First-principles data

Crystal	Space group	Case	Method	Remark	Result
TiO₂(101) (anatase, clean surface)	-	etch step COF2(g) → COF (on 1 O and 1 Ti) + F (on 1 Ti) (COF2 breaking its C-F bond), cell area 1.16 nm²	r2SCAN+rVV10	the saddle covers only a later part of the step	F-C distance at the transition state (a bond that the reaction breaks) 1.54 Å
cleavage of the Ge–Si bond by aqueous OH⁻ in the GeHF₂-SiH₃ cluster model of SiGe	-	with 3 extra explicit water molecules and 1 M etchant, via an associative route	DLPNO-CCSD(T)/CBS//B3LYP-D4 plus ωB97M-V/SMD solvation	this method missed its lab check; the change with temperature is unreliable; rough, as its top isn't a saddle; ωB97M-V's barriers for Ge and SiGe are far above those from measured etch rates	log10 of the Eyring rate per bond in s⁻¹ (80 °C, 1 mol/L of etchant) -6.2
α-Al2O3	R-3c	Si on Al's site next to interstitial O, charge +1, atom: O with 1 O at 1.42 Å, 1 Si at 1.65 Å and 1 Al at 2.19 Å, part of the defect	PBEsol ΔSCF on r2SCAN geometries	such values missed their lab check	core-level O 1s binding-energy shift (relative to the perfect crystal) 1.88 eV
Co(CO)(NO) adsorbate on Co(0001)	-	-	optB88-vdW//rev-vdW-DF2	the same calculation in rev-vdW-DF2 missed its lab check; a ligand is bound by another atom than usual	formation energy (against Co(s), CH4(g), H2O(g), NH3(g) and H2(g)) 3.26 eV
gaseous InMe2(OSiMe3)⁺	-	doublet, cation of: dimethyl(trimethylsiloxo)indium	ωB97X-D3(BJ)	-	highest Hirshfeld spin population on one methyl ligand 0.75; Hirshfeld spin population on the trimethylsiloxo ligand 0.07
In(OH)₂(H₂O)-OIn(OH)₂(H₂O) + NH₂OH(aq) (In–O cleavage, attack via the etchant's O, In₂O₃ cluster model)	-	3 additional explicit waters, etchant concentration 1 mol/L, via initial coordination of the entering group to the metal	ωB97M-V/C-PCM//B3LYP-D4	this method missed its lab check; the change with temperature is unreliable; the metal has fewer neighbors than in many solids, so may react far more easily than its film; the metal may hold too few waters; ωB97M-V's barriers on metals are below measured ones; forms with a further bridge, which can be much lower, were left out	log10 of the Eyring rate per bond in s⁻¹ (80 °C, 1 mol/L of etchant) 2.4
polar orthorhombic Pca2₁ Hf₀.₅Zr₀.₅O₂ with an O vacancy at the 180° domain wall on (010)	-	unchanged tetragonal pattern, no offset of the polar layers, alternating (001) cation layers, defect of charge +2 at (0.25, 0.75, 0.25) in the nonpolar parent's unit cell, 3-coordinated O site, one defect per 53 Å² of domain wall	LDA on r2SCAN+rVV10 geometries	not checked against measurements; uncorrected for its images' field, which can attract the wall	size of its energy difference between the two domains 0.003 eV
the reaction MoCl5* → MoCl4* + Cl* on Mo(110) precovered with 23.2 B per nm²	-	1.12 nm² cell	r2SCAN+rVV10//rev-vdW-DF2	the same calculation in rev-vdW-DF2 missed its lab check on clean surfaces' barriers; an adsorbed state may be short-lived; the saddle is mainly another motion than the bond's breaking; further bonds break past the saddle	reverse activation barrier from the separately adsorbed products 3.48 eV
fragmentation of adsorbed Ta(CO)₄ into Ta(CO)₃ and CO adspecies on Si-terminated TaSi₂(101̄2)	-	-	harmonic transition-state theory on rev-vdW-DF2	this method missed its lab check on barriers; the barrier may be too low, as DFT didn't follow the whole path	log10 of the backward rate constant in s⁻¹ (300 °C, per site at unit coverages) 3.9
a-InGaZnO (In:Ga:Zn = 1:3:6)	-	O atom (bonded to 2 Ga and 1 Zn; 3.78 Å from the defect) at an O vacancy holding two H (charge +2; as one H on metal and a hydroxyl; the missing O was bonded to 1 Ga and 3 Zn; nearest metals Ga at 1.7 Å, Zn at 2.0 Å, Zn at 2.1 Å, Zn at 2.4 Å and Ga at 3.3 Å)	LAK on r2SCAN geometries	such values missed their lab check; a learned potential made the glass; includes a lasting rearrangement of the glass; the sign means little, as η is near 1	quadrupole coupling C_Q of ¹⁷O -4.39 MHz
gaseous InMe3(CO)⁺	-	doublet, cation of: carbonyltrimethylindium	ωB97X-D3(BJ)	-	shortest In-C distance (center to ligand) 2.095 Å; longest In-C distance (center to ligand) 2.727 Å; smallest C-In-C angle 89 degrees; largest C-In-C angle 163 degrees
TiN	Fm3̄m	diffusion of interstitial Fe	r²SCAN	-	Bader charge of Fe (at the transition state) 0.15 e; magnetic moment of Fe (at the transition state) 0.0 μB; relaxation volume (at the transition state) 16.4 Å³; shortest Fe-N distance (at the transition state) 1.79 Å; shortest Fe-Ti distance (at the transition state) 1.83 Å
gas-phase dissociative ionization e⁻ + GaH3(NCMe) → GaH2(NCMe) + H⁺ + 2 e⁻	-	NCMe: acetonitrile	CCSD(T)//ωB97X-D3(BJ)	not checked against measurements	thermochemical threshold energy at 0 K 17.13 eV
HfZrO4	Pc	Mg on Hf's site next to interstitial H, polar orthorhombic phase, Hf and Zr in alternate (001) planes, charge -1, atom: Mg with 7 O at 2.06 to 2.43 Å, part of the defect	r2SCAN ΔSCF	such values missed their lab check, which had only other elements; the frozen core may make Mg's shifts 10 to 20% too large	core-level Mg 2p binding-energy shift (relative to Mg on Hf's site at charge -2) 0.20 eV; initial-state part of the Mg 2p shift (relative to Mg on Hf's site at charge -2) 0.21 eV; final-state (screening) part of the Mg 2p shift (relative to Mg on Hf's site at charge -2) -0.01 eV
a-Ru₂₀Si₈₀	-	quenched from the melt	r2SCAN on PBEsol geometries	not fully relaxed; a learned potential made the glass	rough share of the projected density of states at the Fermi level (on Ru) 56 %; rough share of the projected density of states at the Fermi level (on Si) 44 %
gas-phase reaction Ba(OtBu)2 → Ba(OH)(OtBu) + Me2C=CH2	-	-	CCSD(T)//PBE0-D3(BJ)	not checked against measurements	activation enthalpy at 298 K (one step) 256.2 kJ/mol